Computed values

With r²SCAN, we obtain for PbNiIO6 in P312 a mean on site force constant (Pb) of 70 N/m, a mean on site force constant (Ni) of 380 N/m, a mean on site force constant (I) of 755 N/m and a mean on site force constant (O) of 210 N/m.

With r²SCAN, we obtain for SrBiCuS3 in Cmcm a static dielectric constant of 44.0.

Calculations on cobalt(II) fluorosulfate in P-3 (T = 300 K) with r2SCAN+U+rVV10 yield a frequency below which heat is carried in 100 nm grains (50%) of 61 cm-1 and a frequency below which heat is carried in 100 nm grains (90%) of 210 cm-1.

With r²SCAN, we obtain for ZnAlPS in R3m an elastic constant (C11) of 150 GPa, an elastic constant (C12) of 53.3 GPa, an elastic constant (C13) of 44.4 GPa, an elastic constant (C33) of 164 GPa, an elastic constant (C44) of 38.6 GPa and an elastic constant (C14) of -14.2 GPa.

Calculations on Ho2OSeF2 in P63/m with r²SCAN yield a highest phonon frequency of 555 cm-1, a mean phonon frequency of 242 cm-1, a Debye temperature of the mean phonon frequency of 465 K, a widest phonon gap of 10 cm-1, a zero point energy of 45.0 meV/atom and an isochoric specific heat at 298 K of 0.283 J/(g K).

Calculations on Ca6Co(CN2)2N3 in P21212 with r2SCAN and PBEsol+U yield an elastic constant (C44) of 13.3 GPa, an elastic constant (C55) of 39.5 GPa and an elastic constant (C66) of 41.4 GPa.

With r²SCAN, we obtain for AuScS2 in R-3m a computed least direct gap of 2.20 eV and a computed band gap with spin-orbit coupling of 1.27 eV.

With r2SCAN+U, we obtain for Y3MoO6 in R-3 (T = 300 K) a cubic forces at classical thermal displacements percent of harmonic of 15, a four phonon percent of heat carrying phonons scattering of 2 and a tunnelling percent of conductivity of 3.

Calculations on Y2SiCl2 in P-3m1 with r2SCAN+rVV10 yield a rms displacement along one axis at 298 K (Y) of 0.086 Å, a rms displacement along one axis at 298 K (Si) of 0.084 Å and a rms displacement along one axis at 298 K (Cl) of 0.107 Å.

Calculations on SrNi(SeO4)2 in R-3 with r2SCAN+U yield a rms displacement at 298 K (Sr, c) of 0.136 Å, a rms displacement at 298 K (Sr, perpendicular to c) of 0.117 Å, a rms displacement at 298 K (Ni, c) of 0.089 Å, a rms displacement at 298 K (Ni, perpendicular to c) of 0.078 Å, a rms displacement at 298 K (Se, c) of 0.085 Å and a rms displacement at 298 K (Se, perpendicular to c) of 0.075 Å.

Calculations on beryllia in P63/m (T = 600 K) with r²SCAN yield a frequency below which heat is carried in 100 nm grains (50%) of 230 cm-1 and a frequency below which heat is carried in 100 nm grains (90%) of 568 cm-1.

Calculations on YScWO6 in P-31c with r²SCAN yield a volume of 12.8 Å³ per atom.

Calculations on Sc4ZrN5 in Immm with r²SCAN yield a resistivity rise at 300 K of 0.52 % per K, a resistivity at 77 K of 0.56 μΩ cm, a resistivity of 8nm wire along best of three axes at 300 K of 29 μΩ cm, a current weighted mean free path at 300 K of 14 nm, a Drude lifetime at 300 K of 17 fs and an electronic thermal conductivity by Wiedemann Franz at 300 K of 46 W/(m K).

With r²SCAN, we obtain for Sc2Ti2O7 in C2/m (T = 300 K) a lattice thermal conductivity within one 100 nm grain (a) of 5.4 W/(m K), a lattice thermal conductivity within one 100 nm grain (b) of 4.3 W/(m K) and a lattice thermal conductivity within one 100 nm grain (c) of 4.3 W/(m K).

Calculations on Ca3Y2Si3O12 in Ia-3d (at 300 K) with r²SCAN yield a lattice thermal conductivity of 2.7 W/(m K), an isotopically pure lattice thermal conductivity of 2.9 W/(m K), a lattice thermal conductivity in 100 nm grains of 2.3 W/(m K), a lattice thermal diffusivity of 1.1 mm²/s, an isochoric heat capacity of 2.39 MJ/(m³ K) and a heat capacity weighted anharmonic linewidth percent of frequency of 1.8.

With r2SCAN+rVV10, we obtain for SrAs in P-62m a mean phonon frequency (Sr) of 118 cm-1 and a mean phonon frequency (As) of 135 cm-1.

Calculations on HgZnSe2 in Cm with r2SCAN+rVV10 yield an isochoric specific heat at 298 K of 0.226 J/(g K).

Calculations on Ag2CdSiTe2Se2 in C2 with r2SCAN+rVV10 yield an isochoric specific heat at 298 K of 0.246 J/(g K).

Calculations on In3AlAs4 in P-43m with r2SCAN and r2SCAN+rVV10 (remark: signs depend on the cell's orientation) yield a Pockels coefficient (r41) of -2.38 pm/V.

With r2SCAN and r2SCAN+rVV10, we obtain for Ag2MgSiSe4 in I-42m (remark: signs depend on the cell's orientation) an ions' part of the Pockels coefficient (r41) of 0.82 pm/V and an ions' part of the Pockels coefficient (r63) of 0.29 pm/V.

With r²SCAN, we obtain for the Ga 2p core level of luzonite-type In3GaAs4 in P-43m (reference: gallium, in space group 64) a binding energy from the valence band top of 1116.67 eV, a binding energy shift of 0.27 eV, an initial state part of the shift of -0.29 eV and a screening part of the shift of 0.56 eV.

Calculations on electrons in SrBiCuSe3 in P21/m with HSE06 + spin-orbit coupling yield a highest power factor over relaxation time (300 K) of 6.9 ×10¹⁰ W/(m K² s), a highest power factor over relaxation time (600 K) of 12 ×10¹⁰ W/(m K² s) and a highest power factor over relaxation time (900 K) of 16 ×10¹⁰ W/(m K² s).

Calculations on La3CuGeSe7 in P63 (T = 600 K) with r2SCAN+rVV10 yield a cubic forces at classical thermal displacements percent of harmonic of 26, a four phonon percent of heat carrying phonons scattering of 8 and a tunnelling percent of conductivity of 22.

Calculations on the In 3d core level of LaNiIn4 in Cmcm (reference: indium, in space group 139) with r²SCAN yield a binding energy from the Fermi level of 443.78 eV, a binding energy shift of -0.12 eV, an initial state part of the shift of -0.10 eV and a screening part of the shift of -0.02 eV.